First-principles data

1. Ta2CS2, Nb_{Ta} center in a sheet, 1/14 substitution: DFT (LDA) E_vac − EF 5.63 eV
2. Nb2RuTe4, (110) slab, slab thickness of about 11 Å, indexed in the ordered cell, Te atoms nearest the surface replaced with Se: DFT-PBEsol E_vac − EF 4.67 eV
3. CoAuIn3 (P3m1), (11-20)-oriented surface, 4.5 Å thick film: BEEF-vdW E_vac − EF 4.36 eV
4. TaTe3 (P2_1/m), freestanding sheet, layer count 2: r²SCAN+D3(BJ) E_vac − EF 4.51 eV
5. La3Pt2In3 (P-62m), (10-10)-oriented surface, 20.2 Å thick film: DFT (r2SCAN) E_vac − EF 2.82 eV
6. NbRuGe (P-6m2), (11-20)-oriented surface, 6.4 Å thick film: MGGAC E_vac − EF 4.62 eV
7. Fe2IrRh6 (C2/m), (001) surface, 12.9 Å film: BEEF-vdW E_vac − EF 5.16 eV
8. Sc2ZrAl5 (I4/mmm), (100) surface, 8.2 Å film: mBEEF E_vac − EF 3.94 eV
9. Ti2CoNi2Si4 (P3m1), (11-20)-oriented surface, 7.7 Å thick film: BEEF-vdW E_vac − EF 4.56 eV
10. MgPt5Ag2 (I4/mmm), (100)-oriented surface, 7.9 Å thick film: DFT (r2SCAN) E_vac − EF 4.90 eV
11. WTi3C4 (I4/mmm), (100) surface, 4.3 Å film: DFT (r2SCAN) E_vac − EF 3.52 eV
12. MgSc2Au4In (R-3m), (11-20) surface, 7.0 Å film: SOGGA E_vac − EF 4.01 eV
13. CaLa4Zn5 (P4/mmm), (110)-oriented surface, 5.2 Å thick film: hybrid DFT (HSE06) E_vac − EF 2.83 eV
14. ZrReS4, Ta substituting for Re in a sheet, 1 in 6: hybrid DFT (HSE06) E_vac − EF 5.88 eV
15. Ti2InN (R-3m), (11-20)-oriented surface, 4.6 Å thick film: DFT (r2SCAN) E_vac − EF 3.77 eV
16. WIr, (110) slab, ~8 Å thick ({100} of the parent cubic lattice): DFT-PBEsol E_vac − EF 4.95 eV
17. BaMgPdAl (R3m), (11-20)-oriented surface, 11.2 Å thick film: hybrid DFT (HSE06) E_vac − EF 2.99 eV
18. BaSrCu2Si2, (11-20) slab, ca. 8 Å thick, outermost barium exchanged for lanthanum: DFT-PBEsol E_vac − EF 3.50 eV
19. Au8Sb, (110) film, about 13 Å thick: DFT-PBEsol E_vac − EF 5.10 eV
20. HfTi2O (Cmmm), (100)-oriented surface, 6.9 Å thick film: r²SCAN+D3(BJ) E_vac − EF 4.04 eV
21. FeCo2Ni2 (R3m), (11-20)-oriented surface, 6.1 Å thick film: DFT (LDA) E_vac − EF 4.36 eV
22. RuRhAlSi (F-43m), (110) surface, 4.2 Å film: DFT-PBEsol E_vac − EF 4.90 eV
23. MnCo4 (I4/m), (110)-oriented surface, 11.6 Å thick film: DFT-PBEsol (remark: doubtful) E_vac − EF 4.49 eV
24. Ta2Rh3 (Fdd2), (100)-oriented surface, 9.4 Å thick film: DFT (r2SCAN) E_vac − EF 4.73 eV
25. Nb6Mo5Rh (Immm), (001) surface, 20.3 Å film: HSE12 E_vac − EF 4.64 eV
26. TaMn2Si (Fm-3m), (110)-oriented surface, 4.1 Å thick film: DFT (r2SCAN) (remark: doubtful) E_vac − EF 4.43 eV
27. Sr2RhZn (R3m), (11-20)-oriented surface, 6.5 Å thick film: DFT-PBEsol E_vac − EF 3.06 eV
28. W2IrRh (I4/mmm), (100)-oriented surface, 7.7 Å thick film: HSEsol E_vac − EF 4.87 eV
29. MoFePtNi, (100) slab, around 7 Å in thickness: optB86b-vdW E_vac − EF 4.91 eV
30. Ni2CuSb (Fm-3m), (110) surface, 4.2 Å film: r²SCAN+rVV10 E_vac − EF 4.62 eV
31. Co4ZnGa3 (P4/mmm), (110)-oriented surface, 4.0 Å thick film: hybrid DFT (HSE06) (remark: doubtful) E_vac − EF 4.38 eV
32. MoReS3Se (P2/m), freestanding sheet, layer count 4: DFT (LDA) E_vac − EF 4.50 eV